DFT results

| Compound | Case | Theory | Remark | Hill average of the bulk modulus, KH [GPa] | Shear modulus (Voigt–Reuss–Hill average) [GPa] |
|---|---|---|---|---|---|
| ZrO2:(Sc,V) in the polar Pca2₁ phase, on 9.38% and 9.38% of cation sites respectively | fully relaxed Zr26Sc3V3O64 supercell, one special quasi-random structure | r2SCAN+rVV10 | not checked against measurements | 176 | 67 |
| tetragonal (P42/nmc) HfO2 with Si on 12.5% of the cation sites, with the dopants filling adjacent cation planes in turn, normal to the polar phase's a axis | stress-free, Hf28Si4O64 cell | r2SCAN+rVV10 | not checked against measurements; the tetragonal cell is distorted, and is tetragonal only on average | 192 | 77 |
| Hf0.5Zr0.5O2 in the polar orthorhombic phase (space group Pca2_1, No. 29) with uncompensated V_O on 4.69% of O sites | fully relaxed Hf16Zr16O61 supercell, one special quasi-random structure | GGA-PBEsol | not checked against measurements | 200 | 103 |
| Pca2₁ Hf0.5Zr0.5O2 with 6.25% Sc on cation sites and 3.12% F on anion sites | fully relaxed Hf15Zr15Sc2O62F2 supercell, one special quasi-random structure | HSE | not checked against measurements | 210 | 111 |